DFT results

PBE0-D3(BJ)/SMD//B3LYP-D4 gives the aqueous reaction HF + Ta(O)(OH)2(OTa(O)(OH)2) → Ta(O)F(OH)2 + Ta(O)(OH)3 (undissociated molecules at 1 mol/L in pure water, no explicit solvent) (remark: checked against only a few measurements; the continuum hydrates HF too weakly) a Δ$_r$G(25 °C) of -24.6 kJ mol⁻¹.

ωB97M-V/SMD//B3LYP-D4 predicts that the reaction H$_2$O$_2$ + SiBr(SiH$_3$)$_3$ → HBr + Si(OOH)(SiH$_3$)$_3$ in aqueous solution (undissociated molecules at 1 mol/L in pure water, no explicit solvent) (remark: checked against only a few measurements) has a Δ$_r$G(25 °C) of 40.2 kJ mol⁻¹ and an electronic reaction energy ΔE of 45.4 kJ mol⁻¹.

DLPNO-CCSD(T)/CBS//B3LYP-D4 plus ωB97M-V/SMD solvation gives the reaction H$_2$O + SiH(SiH$_3$)(OSiH$_3$)$_2$ → Si(OH)(SiH$_3$)(OSiH$_3$)$_2$ + H$_2$ in aqueous solution (undissociated molecules at 1 mol/L in pure water, no explicit solvent) (remark: checked against only a few measurements) a Δ$_r$G(25 °C) of -90.1 kJ mol⁻¹.

DLPNO-CCSD(T)/CBS//B3LYP-D4 plus ωB97M-V/SMD solvation gives the reaction HF + SiH$_3$(NHSiH$_3$) → SiH$_3$F + SiH$_3$(NH$_2$) in aqueous solution (undissociated molecules at 1 mol/L in pure water, no explicit solvent) (remark: checked against only a few measurements; the continuum hydrates HF too weakly) a Δ$_r$G(25 °C) of -60.4 kJ mol⁻¹.

DLPNO-CCSD(T)/CBS//B3LYP-D4 plus ωB97M-V/SMD solvation predicts that the reaction HCl + SiF(NHSiH$_3$)$_3$ → SiFCl(NHSiH$_3$)$_2$ + SiH$_3$(NH$_2$) in aqueous solution (undissociated molecules at 1 mol/L in pure water, no explicit solvent) (remark: checked against only a few measurements) has a Δ$_r$G(25 °C) of -23.1 kJ mol⁻¹.

r²SCAN-D4/SMD//B3LYP-D4 gives the reaction Br$_2$ + Al(OH)$_2$(SbH$_2$)(H$_2$O) → SbH$_2$Br + AlBr(OH)$_2$(H$_2$O) in aqueous solution (undissociated molecules at 1 mol/L in pure water, no explicit solvent) (remark: checked against only a few measurements) a Δ$_r$G(25 °C) of -311.6 kJ mol⁻¹.

PBE0-D3(BJ)/SMD//B3LYP-D4 predicts that the aqueous reaction NH2OH + Si(OH)3(NH2) → NH3 + Si(OH)3(ONH2) (undissociated molecules at 1 mol/L in pure water, no explicit solvent) (remark: checked against only a few measurements) has a Δ$_r$G(25 °C) of -26.7 kJ mol⁻¹.

LC-ωPBE-D3(BJ)/SMD//B3LYP-D4 predicts that the reaction H$_2$O + Si(SiH$_3$)(OSiH$_3$)$_3$ → Si(OH)(OSiH$_3$)$_3$ + SiH$_4$ in aqueous solution (undissociated molecules at 1 mol/L in pure water, no explicit solvent) (remark: checked against only a few measurements) has a Δ$_r$G(25 °C) of -110.3 kJ mol⁻¹.

ωB97M-V/SMD//B3LYP-D4 gives the conversion of H$_3$PO$_4$ and Si(OSiH$_3$)$_4$ to Si(OSiH$_3$)$_3$(OP(O)(OH)$_2$) and SiH$_3$(OH) in aqueous medium (undissociated molecules at 1 mol/L in pure water, no explicit solvent) (remark: checked against only a few measurements) a Δ$_r$G(25 °C) of 14.3 kJ mol⁻¹ and an electronic reaction energy ΔE of -0.6 kJ mol⁻¹.

r²SCAN-D4/SMD//B3LYP-D4 predicts that the aqueous reaction Si(NH2)3(N(SiH3)2) + H2SO4 → Si(NH2)3(OS(O)2(OH)) + SiH3(NHSiH3) (undissociated molecules at 1 mol/L in pure water, no explicit solvent) (remark: checked against only a few measurements) has a Δ$_r$G(25 °C) of -122.5 kJ mol⁻¹.

ωB97M-V/C-PCM//B3LYP-D4 predicts that the aqueous reaction SiF3(SiH3) + H2O → SiF3(OH) + SiH4 (undissociated molecules at 1 mol/L in pure water, no explicit solvent) (remark: checked against only a few measurements) has a Δ$_r$G(25 °C) of -124.4 kJ mol⁻¹.

ωB97M-V/SMD//B3LYP-D4 predicts that the conversion of Si(OH)(CH$_3$)$_2$(OSiH$_3$) and H$_3$PO$_4$ to Si(OH)(CH$_3$)$_2$(OP(O)(OH)$_2$) and SiH$_3$(OH) in aqueous medium (undissociated molecules at 1 mol/L in pure water, no explicit solvent) (remark: checked against only a few measurements) has a Δ$_r$G(25 °C) of 4.8 kJ mol⁻¹ and an electronic reaction energy ΔE of -1.6 kJ mol⁻¹.

LC-ωPBE-D3(BJ)/SMD//B3LYP-D4 gives the aqueous reaction H2SO4 + Sn(OH)2(CH3)(OSn(OH)2(CH3)) → Sn(OH)3(CH3) + Sn(OH)2(CH3)(OS(O)2(OH)) (undissociated molecules at 1 mol/L in pure water, no explicit solvent) (remark: checked against only a few measurements) a Δ$_r$G(25 °C) of -46.8 kJ mol⁻¹.

LC-ωPBE-D3(BJ)/SMD//B3LYP-D4 gives the aqueous reaction H3PO4 + [BF2(OH)(OSiH3)]⁻ → [P(O)(OH)2(OBF2(OH))]⁻ + SiH3(OH) (undissociated molecules at 1 mol/L in pure water, no explicit solvent) (remark: checked against only a few measurements) a Δ$_r$G(25 °C) of -22.8 kJ mol⁻¹.

ωB97M-V/SMD//B3LYP-D4 predicts that the reaction HF + SiH$_2$(OH)(AsH$_2$) → SiH$_2$F(OH) + AsH$_3$ in aqueous solution (undissociated molecules at 1 mol/L in pure water, no explicit solvent) (remark: checked against only a few measurements; the continuum hydrates HF too weakly) has a Δ$_r$G(25 °C) of -116.6 kJ mol⁻¹ and an electronic reaction energy ΔE of -109.4 kJ mol⁻¹.

ωB97M-V/C-PCM//B3LYP-D4 gives the reaction H$_2$O + [BF(OH)$_3$]⁻ = HF + [B(OH)$_4$]⁻ (aqueous, as written) (undissociated molecules at 1 mol/L in pure water, no explicit solvent) (remark: ωB97M-V favors borates' fluorination far too much, to judge by measurements) a Δ$_r$G(25 °C) of 60.0 kJ mol⁻¹.

LC-ωPBE-D3(BJ)/SMD//B3LYP-D4 gives the aqueous reaction HF + SiF(GeH3)3 → SiF2(GeH3)2 + GeH4 (undissociated molecules at 1 mol/L in pure water, no explicit solvent) (remark: checked against only a few measurements; the continuum hydrates HF too weakly) a Δ$_r$G(25 °C) of -105.8 kJ mol⁻¹.

LC-ωPBE-D3(BJ)/SMD//B3LYP-D4 gives the aqueous reaction CH3C(O)OOH + Si(OH)(SiH3)2(OSiH3) → CH3COOH + Si(OH)(SiH3)(OSiH3)2 (undissociated molecules at 1 mol/L in pure water, no explicit solvent) (remark: checked against only a few measurements) a Δ$_r$G(25 °C) of -539.2 kJ mol⁻¹.

PBE0-D3(BJ)/SMD//B3LYP-D4 predicts that the reaction HF + SiH(SiH$_3$)$_2$(SiH$_2$OH) → SiH$_2$F(OH) + SiH$_2$(SiH$_3$)$_2$ in aqueous solution (undissociated molecules at 1 mol/L in pure water, no explicit solvent) (remark: checked against only a few measurements; the continuum hydrates HF too weakly) has a Δ$_r$G(25 °C) of -119.9 kJ mol⁻¹.

DLPNO-CCSD(T)/CBS//B3LYP-D4 plus ωB97M-V/SMD solvation gives the aqueous reaction HF + H12N4O2Si4 (SMILES O[Si]1(O)N[SiH2]N[SiH2]N[SiH2]N1) → SiF(OH)2(NHSiH2NHSiH2NHSiH2NH2) (undissociated molecules at 1 mol/L in pure water, no explicit solvent) (remark: checked against only a few measurements; the continuum hydrates HF too weakly) a Δ$_r$G(25 °C) of -54.3 kJ mol⁻¹.

ωB97M-V/C-PCM//B3LYP-D4 predicts that the reaction CH$_3$C(O)OOH + Ge(SiH$_3$)(OSiH$_3$)$_3$ → CH$_3$COOH + Ge(OSiH$_3$)$_4$ in aqueous solution (undissociated molecules at 1 mol/L in pure water, no explicit solvent) (remark: checked against only a few measurements) has a Δ$_r$G(25 °C) of -436.6 kJ mol⁻¹.

ωB97M-V/C-PCM//B3LYP-D4 gives the reaction H$_3$PO$_4$ + As(OH)$_2$(OAs(OH)$_2$) → P(O)(OH)$_2$(OAs(OH)$_2$) + As(OH)$_3$ in water (undissociated molecules at 1 mol/L in pure water, no explicit solvent) (remark: checked against only a few measurements) a Δ$_r$G(25 °C) of -3.0 kJ mol⁻¹.

r²SCAN-D4/SMD//B3LYP-D4 predicts that HF + Ti(OH)$_3$(OHf(OH)$_3$) → HfF(OH)$_3$ + Ti(OH)$_4$ (in water) (undissociated molecules at 1 mol/L in pure water, no explicit solvent) (remark: checked against only a few measurements; the continuum hydrates HF too weakly) has a Δ$_r$G(25 °C) of -40.8 kJ mol⁻¹.

PBE0-D3(BJ)/SMD//B3LYP-D4 predicts that the reaction HBr + InCl$_2$(PH$_2$)(H$_2$O) → PH$_3$ + InBrCl$_2$(H$_2$O) in aqueous solution (undissociated molecules at 1 mol/L in pure water, no explicit solvent) (remark: checked against only a few measurements) has a Δ$_r$G(25 °C) of -57.8 kJ mol⁻¹.